| Compound | Space group | Case | Theory | Remark | Result |
|---|---|---|---|---|---|
| BaRu₂Ga₅ | #71 | - | r2SCAN | - | D(E) averaged from about 0.2 eV below to about 0.2 eV above EF 0.493 states/eV per atom |
| YNiMn | #51 | - | r2SCAN | - | D(E) averaged from about 0.2 eV below to about 0.2 eV above EF 1.152 states/eV per atom |
| Fe₂PdAlC | #123 | - | PBEsol | - | D(E) averaged from about 0.2 eV below to about 0.2 eV above EF 0.762 states/eV per atom; spin polarization ratio near the Fermi energy -44.90 %; highest spin moment of any atom 1.324 μB; magnetocrystalline anisotropy energy (positive for an easy axis) -0.045 meV per atom; uniaxial magnetocrystalline anisotropy constant Ku (positive for easy axis) -0.630 MJ/m³; mL (most magnetic element) 0.022 μB |
| LaYSbAs | #160 | - | r2SCAN | - | D(E) averaged from about 0.2 eV below to about 0.2 eV above EF 0.096 states/eV per atom; G_VRH 40.89 GPa; Young's modulus (Voigt–Reuss–Hill average) 101.7 GPa; C11 115.7 GPa; C12 34.86 GPa; C13 46.76 GPa |
| V6C3B | R3 | on the lattice of V6C3N | MS0 | - | D(E) averaged from about 0.2 eV below to about 0.2 eV above EF 0.488 states/eV per atom |
| MoMnRuZn | #216 | - | TM | - | D(E) averaged from about 0.2 eV below to about 0.2 eV above EF 0.748 states/eV per atom; mean Fermi speed 2.234 10⁵ m/s; spin polarization ratio near the Fermi energy -83.19 %; highest spin moment of any atom 1.211 μB |
| TaNbS | #99 | - | r2SCAN+D3(BJ) | - | D(E) averaged from about 0.2 eV below to about 0.2 eV above EF 0.535 states/eV per atom |
| TaNbWS6 | Cm | - | TASK | doubtful | D(E) averaged from about 0.2 eV below to about 0.2 eV above EF 0.255 states/eV per atom |
| Nb4Ni3 | P6/mmm | - | WC | - | D(E) averaged from about 0.2 eV below to about 0.2 eV above EF 1.054 states/eV per atom |
| Ti₂NbAl₅ | #139 | +6.75% shear strain between [100] and [001] | optB88-vdW | - | D(E) averaged from about 0.2 eV below to about 0.2 eV above EF 0.626 states/eV per atom |
| VHfCN | #160 | - | r2SCAN+SOC | - | D(E) averaged from about 0.2 eV below to about 0.2 eV above EF 0.441 states/eV per atom; mean Fermi speed 4.055 10⁵ m/s |
| PdCu₂Li₂ | #166 | - | GAM | - | D(E) averaged from about 0.2 eV below to about 0.2 eV above EF 0.272 states/eV per atom |